Crystal  Case  Theory  Remark  Highest harmonic wavenumber of H [cm-1]  Bader charge of H [e]
one hydrogen atom at an oxygen vacancy site in amorphous InGaZnO4 with a low density of 5.24 g/cm³  +1 charge state, H–Ga bond length 1.58 Å, shortest H···O distance 2.61 Å  r2SCAN meta-GGA  a learned potential made the glass; this method's wavenumbers just missed their lab check  1771  -0.42